## NaReO4 [I41/a], (001) surface, 11.5 Å film
r²SCAN results
calculated direct gap Eg,dir: 3.809 eV

## tetragonal vanadium(II) oxide [P4/nmm]
HSE06 results
calculated bandgap energy: 0.00 eV

## tetragonal Cu8P [I4/mmm], neutral P_{Cu} center (next to 10 Cu and 2 P), P-rich environment, 27 atoms per supercell
vdW-DF results
remark: doubtful: it includes the strain energy of another functional's geometry
ΔEf: 1.04 eV

## monoclinic Co2NiPt3Si6 [Pm]
rSCAN results
remark: doubtful: it includes the strain energy of another functional's geometry
ΔEf: -0.46 eV per atom

## orthorhombic Sr2Bi3(001) surface [Pnna], 13.1-Å-thick slab
PET-MAD-S 1.6 (machine-learned potential) results
remark: doubtful: the cells may differ in a second way, such as a distortion that only some of them made, so their differences needn't come from the stated change
γ_surf: 0.65 J/m²

## orthorhombic CuRhCo12Pd2 [Imm2]
r²SCAN results
density of states within about 0.4 eV of the Fermi energy: 0.635 states/eV per atom
electron spin polarization in an energy window around EF: -60.75 %
maximum spin magnetic moment on a single atom: 2.054 μ_B

## triclinic ScGa11Ge6O30 [P1]
r²SCAN+rVV10 results
electron effective mass m*: 0.30 m0

## aluminium, (0001) film, t ≈ 14 Å, outermost Al atoms replaced with Ti
rMS-RPBEl results
total magnetic moment per atom: 0.41 μB/atom

## monoclinic ScCuSSe(001) surface [C2/m], 11.7-Å-thick slab
PET-OMat-S+D3(BJ) (machine-learned potential) results
γ_surf: 0.52 J/m²

## tetragonal Mg2Sc2Ir4B [I4/mmm], N_{B} center, site fraction 1/4
r²SCAN+SOC results
density of states within about 0.4 eV of the Fermi energy: 0.246 states/eV per atom

## VWRu [P4/nmm], (100) surface, 6.1 Å film
r²SCAN results
work function φ: 4.09 eV

## orthorhombic ordered Sr0.5Ca0.5Ag [Pmma], neutral Sr_{i} center, 32-atom cell, chemical potentials of the pure elements
HSE06 results
remark: doubtful: it includes the strain energy of another functional's geometry
ΔEf: 2.83 eV

## SrRu2Ge2 [I4/mmm], (101) surface, 7.9 Å film
MACE-MPA-0 (machine-learned potential) results
γ_surf: 1.34 J/m²

## tetragonal ZrOTe [P4/nmm], I_{Te} center, site fraction 1/8
rVV10 results
calculated E_LUMO − E_HOMO: 0.000 eV

## rhombohedral ordered CdSe0.125Te0.875 [R3m]
LDA results
calculated largest spacing between adjacent energy levels near the Fermi level: 0.243 eV
calculated E_LUMO − E_HOMO: 0.243 eV

## nickel monosilicide, (001) film, thickness t ≈ 8 Å
vdW-DF-cx results
density of states within about 0.2 eV of the Fermi energy: 0.455 states/eV per atom

## cubic MnSnNi6 [Fm-3m]
PBEsol results
density of states within about 0.4 eV of the Fermi energy: 1.012 states/eV per atom
electron spin polarization in an energy window around EF: 4.46 %
G_VRH: 85.54 GPa
Hill-averaged Young's modulus: 223.3 GPa
maximum zone-centre vibrational frequency of the computational cell: 309.2 cm^-1
maximum spin magnetic moment on a single atom: 3.253 μ_B

## HfSn2S4Se2 [C2/m], sheet, 1 layer
rVV10 results
ΔEf: -0.65 eV per atom

## K2SrCd2O4 [C2/m], neutral Sr-on-Cd antisite, 27-atom cell, from the pure elements
optB88-vdW results
ΔEf: -2.52 eV

## monoclinic LaTl2BiSe4 [P2/m], neutral Se_{Bi} center, periodic cell with 32 atoms
r²SCAN results
average outward relaxation of the first-neighbor shell around the defect: -0.062 Å
displacement d_max of the most displaced host atom: 0.360 Å

## TiIrCuAl [F-43m], (110) surface, 10.7 Å film
PBEsol results
density of states within about 0.2 eV of the Fermi energy: 0.702 states/eV per atom

## orthorhombic La3PdCu3 [Imm2], neutral Cu_{La} center (12-fold site), periodic cell with 35 atoms
PBEsol results
density of states within about 0.4 eV of the Fermi energy: 0.810 states/eV per atom

## Mn4Fe2PtNi3 [P4mm], (110) surface, 4.0 Å film
HISS results
total magnetic moment per atom: 2.73 μB/atom

## trigonal TiSi4TaC6 [P3m1], Ga_{Si} center (site 1 of 4), site fraction 1/16
HSE06 results
substitution energy: 1.28 eV